First-principles data

crystal	space group	case	theory	remark	result
Tl3SbS3	#8	-	LDA	-	volume 28.9 Å³ per atom
CdZnSSe	#25	+1.2% isotropic strain within the (001) plane	optPBE-vdW	-	strain-induced change in total energy 1.032 meV per atom; mean biaxial stress (tension positive) 0.633 GPa
Ga3Al2AsP4	#44	-	GGA-PBEsol	-	E_form -0.45 eV/atom
ScCu4In	#216	uniaxial [001] strain of +0.8%	PET-OMat-S (machine-learned potential)	without LO-TO splitting	highest phonon wavenumber at q = 0 (without LO–TO splitting) 294 1/cm
CaIrGe3	I4mm	-	r²SCAN	-	density of states within about 0.2 eV of the Fermi energy 0.331 states/eV per atom; unscreened plasma energy averaged over polarisation directions 4.196 eV; ab-plane unscreened plasma frequency 3.789 eV; unscreened plasma frequency along c 4.909 eV; orientationally averaged ρλ figure of merit 19.05 10⁻¹⁶ Ω m²; basal-plane ρλ 23.99 10⁻¹⁶ Ω m²
Cd2Hg2ZnS5	#160	-	GGA-PBEsol	doubtful	phonon thermal conductivity along the c-axis at 300 K 1.009 W m⁻¹ K⁻¹
Cs2VI3F	Immm	+3% uniaxial strain along [010]	PBEsol+DMFT	-	largest lasting magnetic moment of any d shell in the paramagnetic regime 2.994 Bohr magnetons; largest instantaneous d-shell moment m_inst 3.039 Bohr magnetons
NaHTe	#5	-	WC	doubtful	harmonic average of the effective mass of holes over crystal directions 1.101 m0
YCuNiGe2	#119	-	OFR2	-	density of states within about 0.2 eV of the Fermi energy 0.396 states/eV per atom
V6Mn4CoPd	#139	-	PET-OMat-S (machine-learned potential)	-	volume 12.4 Å³ per atom
Y3PdZn2	P4/mmm	-	AM05	-	density of states within about 0.2 eV of the Fermi energy 0.694 states/eV per atom
CaTi2O5	#5	-	GGA-PBEsol	-	calculated Eg 2.14 eV
AlGa2P2Sb	Imm2	-	HSE	-	lattice parameter along the a axis 4.023 Å; b 4.022 Å; cell parameter along the c axis 17.12 Å; theoretical density 4.198 g/cm3; mean nearest-neighbour distance 2.434 Å; mean separation ⟨d⟩ between aluminum and its 4 closest neighbors 2.502 Å
Mo3SnS7Te	#156	uniaxial [1-100] strain of -0.5%	HSE06+D3(BJ)	-	volume 18.4 Å³ per atom
SrGaTaS5	#15	-	LDA	doubtful: the gap is so narrow that the bands may be crossed or inverted	calculated lowest direct bandgap 0.089 eV
CdSiAsP	#24	at the lattice parameters of ZnSiAsP	SOGGA	doubtful	average high-frequency dielectric constant 11.95; polarization-averaged long-wavelength refractive index 3.456
WIrGe	F-43m	-	r²SCAN	-	density of states within about 0.2 eV of the Fermi energy 0.751 states/eV per atom; average vF 3.683 10⁵ m/s; unscreened plasma energy averaged over polarisation directions 4.702 eV; orientationally averaged ρλ figure of merit 9.746 10⁻¹⁶ Ω m²
Y3AlN4	#160	at the lattice parameters of In3AlN4	MACE-MPA-0 (machine-learned potential)	-	lowest zone-center optical phonon frequency (negative if imaginary) -34.19 1/cm
Au3Cu2In	P-6m2	-	LDA	doubtful	density of states within about 0.2 eV of the Fermi energy 0.259 states/eV per atom
Ta2W3V4	#164	-	MACE-MPA-0 (machine-learned potential)	-	B0 262 GPa
Al3GaN2P2	Cmm2	-	vdW-DF-cx	-	density of states within about 0.4 eV of the Fermi energy 0.140 states/eV per atom
Ta4Ni7Ir	#12	-	r²SCAN	-	E_form -0.21 eV/atom
Ti	P6/mmm	-	optB88-vdW	-	density of states within about 0.2 eV of the Fermi energy 1.065 states/eV per atom; average vF 2.220 10⁵ m/s
MgZnSeS	#9	-	LDA	doubtful: it includes the strain energy of another functional's geometry	energy relative to the composition-weighted average of MgZnSe2 and MgZnS2 in their I-42d forms 3.815 meV per atom